1. rhombohedral AlInO3 (space group R3c): r²SCAN+U, scaled to measurement Mn⁴⁺ ²E emission energy (r2SCAN+U) 1.81 eV
2. monoclinic LaO4Ta: r²SCAN+U, scaled to measurement Mn⁴⁺ ²E emission energy (r2SCAN+U) 1.79 eV
3. monoclinic CsKO3Zr (space group C2/m): r²SCAN+U, scaled to measurement Mn⁴⁺ ²E emission energy (r2SCAN+U) 2.01 eV